Calculated properties

Formula & System & Functional & Remark & BE(W 4f7/2) relative to the Fermi edge with single-line experimental calibration [eV] & Binding energy offset of the tungsten 4f7/2 photoemission peak from the substrate's own peak [eV] \\
\hline
clean W(110) surface & surface W atom (bonded to H and 10 W, and to 2 C of the adsorbate; 0.1 Å above the adsorbate-free surface's top heavy atom; one of 2 alike) beside reacted AlEt3 (split into C2H5Al (on W) and 2 × C2H5 (on W)), areal coverage of 0.88 per square nanometer & RPBE ΔSCF on r²SCAN+rVV10 geometries & its lab check passed, but had no case like this; other products may be lower & 31.40 & 0.01 \\